DFT results

Q: What does rev-vdW-DF2 give for the reaction NH3* → NH2* + H* on Mo(110) (remark: this method missed its lab check)?
A: The activation energy (E$_a$) relative to the adsorbed reactant state is 0.76 eV and the transition-state energy relative to the gas-phase reactant is -0.35 eV.

Task: estimate the r²SCAN+rVV10//rev-vdW-DF2 result for *CH$_3$C(CH)OH → *CH$_3$C(CH)O + *H over Ru(10$\bar{1}$5) (remark: the same calculation in rev-vdW-DF2 missed its lab check).
Answer: activation energy (E$_a$) relative to the adsorbed reactant state 0.55 eV